DFT results

formula & symmetry & case & functional & remark & result \\
\hline
ZnHgSe2 & P3m1 & - & r2SCAN & - & mean atomic volume 26.0 A^3/atom \\
AlSiP & R3m & +2.25% (11$\bar{2}$0) biaxial strain & PBEsol & - & strain energy per atom 11.60 meV atom⁻¹; average in-plane normal stress (+ tensile, − compressive) 3.989 GPa \\
KAlH2 & Cmcm & - & WC & doubtful & m$_{h}$* (harmonic average over directions) 0.328 mₑ \\
KH$_{2}$I & Pmmn & - & r2SCAN+D3(BJ) & without LO-TO splitting & highest-frequency Γ mode without LO–TO splitting 4364 cm-1 \\
PdAl$_{2}$Se$_{4}$ & I$\bar{4}$2m & - & LDA (VWN) & - & N(E) within ~0.2 eV of E$_{F}$ 0.646 states/eV per atom \\
CdIn4As4Se & R3m & - & HISS & - & calculated band gap 0.68 eV \\
MgNbPt$_{2}$ & P4/mmm & - & PET-OMAD-S (machine-learned potential) & without LO-TO splitting & highest-frequency Γ mode without LO–TO splitting 293 cm-1 \\
RbTaOI3Br & P1 & - & PBEsol & doubtful & m$_{h}$* (harmonic average over directions) 0.858 mₑ \\